{"formula": "otherwise clean AlN(10-10)", "case": "reaction Zn(C2H5)2(g) + NH2* → NH(ZnC2H5)* + C2H6(g) (exchange with a surface group; the two bonds swap partners) at a surface Al atom, an adjacent nitrogen terminated by hydrogen, lateral cell area 1.23 nm²", "xc": "r²SCAN+rVV10", "equilibrium length of the product's newly created Zn-N bond [Å]": 1.86}